Calculated properties

gas-phase reaction Mo(Me-amd)3 + H2 → MoH(Me-amd)2 + HMe-amd, Me-amd: N,N'-dimethylacetamidinato by transition-state theory on PBE0-D3(BJ) (remark: not checked against measurements; oxidative addition wasn't searched) → log10 of the reaction frequency per molecule (s⁻¹) in 100 Pa of co-reactant at 200 °C -12.0, log10 of the reaction frequency per molecule (s⁻¹) in 100 Pa of co-reactant at 300 °C -9.2, log10 of the reaction frequency per molecule (s⁻¹) in 100 Pa of co-reactant at 400 °C -7.2
gas-phase reaction TiEt4 + H2S → TiEt3(SH) + C2H6 by transition-state theory on CCSD(T)//PBE0-D3(BJ) (remark: not checked against measurements; the barrier from the reactants' complex may be much higher) → log10 of the reaction frequency per molecule (s⁻¹) in 100 Pa of co-reactant at 200 °C -2.0, log10 of the reaction frequency per molecule (s⁻¹) in 100 Pa of co-reactant at 300 °C -1.4